First-principles data

A15 trimolybdenum silicide, (100) surface
functional: r2SCAN
WF: 4.35 eV

rhombohedral NbV15Si8O56 (space group R3, #146)
functional: HSE06
theoretical band gap in the presence of spin-orbit coupling: 3.92 eV

hexagonal KHgSb (space group P6_3/mmc, #194), (11-24) surface
functional: r2SCAN
ionization energy: 4.08 eV

triclinic Li2Mn3O7 (space group P-1, #2)
functional: r2SCAN (on a learned potential's structures, which DFT didn't relax again where its forces were small, with any size correction from that potential's own relaxations)
remark: here with no correction for the supercell's size
activation energy for oxygen migration by the vacancy mechanism along the most favourable path: 1.96 eV

monoclinic titanium sesquioxide (space group C2/c, #15)
functional: r2SCAN+U
theoretical band gap: 0.86 eV
observed: Ti2O3 (phase not stated): band gap 0.2 eV (semiconducting phase below 390 K)

cubic Mn7InN2 (space group Fm-3m, #225)
functional: r2SCAN
ΔHf: -0.31 eV atom⁻¹

Bi31CrO32Se16 (space group Cmm2), (201) surface
functional: r2SCAN
surface energy: 0.49 J m-2

orthorhombic KNa2FeO3 (space group Pnma, #62)
functional: r2SCAN+U
theoretical band gap: 3.17 eV

ZrGeTe4 (space group Cmc21)
functional: r2SCAN+D4
ΔHf: -0.60 eV atom⁻¹

SrMg16Al12 (space group I-43m), (310) surface
functional: r2SCAN
WF: 3.58 eV

Na2Mn3O7 (space group P-1)
functional: r2SCAN+U
remark: the magnetic order is undecided
net magnetization: 0.75 μB per atom

rhombohedral As2Te2S (space group R-3m, #166)
functional: HSE06
theoretical direct gap Eg^dir: 0.96 eV